Calculated properties

At the DFT (PBEsol) level, a (11-20)-oriented trigonal HgZnSSe surface (P3m1, no. 156) (6.0-Å-thick slab) shows a surface energy γ of 0.2 J m-2.
At the PET-OMat-S (machine-learned potential) level, a (0 1 0)-oriented orthorhombic Ni2GeSi surface (Pmc2_1, no. 26) (11.5-Å-thick slab) shows a surface energy γ of 1.8 J m-2.
According to PET-OMat-S (machine-learned potential), a (1 1 0)-oriented bcc In surface (8.1-Å-thick slab) has a surface energy γ of 0.2 J m-2. In the lab, In (I4/mmm) shows a mean surface energy of 0.674 J/m² (high temperature, near melting point).
According to DFT (PBEsol), a (11-20)-oriented rhombohedral GaBN2 surface (R3m, no. 160) (7.2-Å-thick slab) has a surface energy γ of 1.0 J m-2.
At the r2SCAN meta-GGA level, a (0 1 0)-oriented monoclinic SnGe2Te3 surface (Cm, no. 8) (8.6-Å-thick slab) (remark: doubtful: it includes the strain energy of another functional's geometry) shows a surface energy γ of 0.2 J m-2.
According to BKS (force field), the (110) surface of SiO2 (I-4) (6.3 Å film) (remark: doubtful) has a surface energy γ of 2.5 J m-2. Experiment gives SiO2 (amorphous) a mean surface energy of 0.26 J/m² (296 K, total surface energy (enthalpy), heat of solution).
According to r2SCAN meta-GGA, the (001) surface of rock-salt TiN (Fm-3m) (8.4 Å film) (remark: doubtful: it includes the strain energy of another functional's geometry) has a surface energy γ of 1.5 J m-2.
At the DFT (PBEsol) level, the (11-20) surface of RbSbF6 (R-3) (11.6 Å film) shows a surface energy γ of 0.1 J m-2.
According to SevenNet-l3i5 (machine-learned potential), a (0 0 1)-oriented wolframite NiWO4 surface (9.8-Å-thick slab) (remark: not the ground state) has a surface energy γ of 1.2 J m-2.
According to DFT (PBE), the (110) surface of In3Sn2 (C2/m) (4.6 Å film) has a surface energy γ of 0.4 J m-2.
At the MACE-MPA-0+D3(BJ) (machine-learned potential) level, the (100) surface of Hg5S4Se (I-4m2) (8.4 Å film) shows a surface energy γ of 0.3 J m-2.
At the SevenNet-l3i5+D3(BJ) (machine-learned potential) level, a (11-20)-oriented rhombohedral Sr2NF surface (R-3m, no. 166) (5.7-Å-thick slab) shows a surface energy γ of 1.2 J m-2.
According to SCAN, a (0 0 1)-oriented monoclinic NaSbO2 surface (C2/c, no. 15) (8.7-Å-thick slab) (remark: doubtful: it includes the strain energy of another functional's geometry) has a surface energy γ of 0.5 J m-2.
According to DFT-LDA, a (1 1 0)-oriented zinc-blende AlAs surface (10.0-Å-thick slab) has a surface energy γ of 0.9 J m-2.
According to DFT-LDA, a (0 1 0)-oriented CrB-type ZrNi surface (10.0-Å-thick slab) (remark: doubtful: it includes the strain energy of another functional's geometry) has a surface energy γ of 1.9 J m-2.
According to r2SCAN meta-GGA, the (111) surface of vacancy-ordered double perovskite Cs2SnCl6 (Fm-3m) (17.9 Å film) has a surface energy γ of 0.1 J m-2.
At the DFT (PBEsol) level, the (001) surface of TaSb2 (C2/m) (7.1 Å film) shows a surface energy γ of 1.8 J m-2.
According to DFT (PBEsol), the (10-10) surface of Pd2Si (P-62m) (11.1 Å film) (remark: doubtful: it includes the strain energy of another functional's geometry) has a surface energy γ of 1.8 J m-2.
According to DFT (PBE), the (001) surface of RhGe (Pnma) (9.7 Å film) has a surface energy γ of 1.5 J m-2.
According to vdW-DF-C09, the (11-20) facet of trigonal CoNiAs2 (cobalt nickel arsenide) (P-3m1, no. 164) (5.4-Å-thick slab) (remark: doubtful: it includes the strain energy of another functional's geometry) has a surface energy γ of 1.7 J m-2.
According to RPBE, a (11-20)-oriented rhombohedral GeS surface (R3m, no. 160) (15.0-Å-thick slab) (remark: doubtful: it includes the strain energy of another functional's geometry) has a surface energy γ of 0.0 J m-2.
At the MACE-MPA-0 (machine-learned potential) level, the (100) surface of TaNbO5 (Pmn21) (3.8 Å film) shows a surface energy γ of 0.6 J m-2.
According to DFT (PBEsol), a (10-10)-oriented w-InN surface (12.3-Å-thick slab) has a surface energy γ of 1.4 J m-2.
According to DFT-LDA, the (1 0 0) facet of monoclinic Ir3Ni2 intermetallic (C2/m, no. 12) (3.8-Å-thick slab) (remark: doubtful: it includes the strain energy of another functional's geometry) has a surface energy γ of 3.6 J m-2.
According to revPBE+D3, the (1 0 0) facet of orthorhombic Cd2Hg2ZnS5 (cadmium mercury zinc sulfide) (Imm2, no. 44) (8.1-Å-thick slab) has a surface energy γ of 0.5 J m-2.
At the DFT (PBEsol) level, a (1 1 0)-oriented B2 AlPt surface (Pm-3m, no. 221) (8.7-Å-thick slab) shows a surface energy γ of 1.2 J m-2.
According to DFT (PBE), a (0 0 1)-oriented tetragonal TeSe surface (P4/mmm, no. 123) (9.4-Å-thick slab) has a surface energy γ of 0.1 J m-2.
According to DFT (PBE), a (10-10)-oriented C14 SrMg2 surface (P6_3/mmc, no. 194) (5.6-Å-thick slab) (remark: doubtful: it includes the strain energy of another functional's geometry) has a surface energy γ of 0.5 J m-2.
According to DFT (PBE), a (0 0 1)-oriented pseudobrookite-type Ti3O5 surface (14.9-Å-thick slab) (remark: doubtful: it includes the strain energy of another functional's geometry) has a surface energy γ of 1.1 J m-2.
At the DFT-LDA level, a (1 1 0)-oriented rock-salt LiH surface (8.5-Å-thick slab) (remark: doubtful: it includes the strain energy of another functional's geometry) shows a surface energy γ of 0.9 J m-2.
According to PET-OMat-S (machine-learned potential), the (0 1 0) facet of orthorhombic IrNiSi2 (iridium nickel silicide) (Pmc2_1, no. 26) (12.0-Å-thick slab) has a surface energy γ of 2.6 J m-2.
According to DFT-LDA, a (11-20)-oriented rhombohedral In2CS surface (R3m, no. 160) (5.7-Å-thick slab) (remark: doubtful: it includes the strain energy of another functional's geometry) has a surface energy γ of 1.1 J m-2.